## monoclinic HfO2 (P21/c), Rh dopant on a Hf site (Rh_Hf), most stable configuration of each charge state
hybrid DFT (HSE06) results
remark: the spin is unsure; the supercell may bias an open shell's anisotropy; not checked against measurements
biaxial strain coefficient of the formation energy ((001) plane, tensile strain positive) in charge state +1, Fermi energy at the valence-band maximum: 160 meV/%
strain sensitivity of the charged-state formation energy at the VBM, q = +1, uniaxial tensile stress along [100], signed per unit tensile strain: 40 meV/%

## InGaZnO4 (P2/m), defect pair of a N dopant on an O site and a Zn vacancy (N_O–V_Zn), cation-ordered cell, minimum-energy defect configuration for every charge state
DD-r2SCAN results
remark: the supercell may bias an open shell's anisotropy; not checked against measurements
biaxial strain coefficient of the formation energy ((001) plane, tensile strain positive) in charge state -2, Fermi energy at the valence-band maximum: -172 meV/%
strain sensitivity of the charged-state formation energy at the VBM, q = -2, uniaxial tensile stress along [100], signed per unit tensile strain: -42 meV/%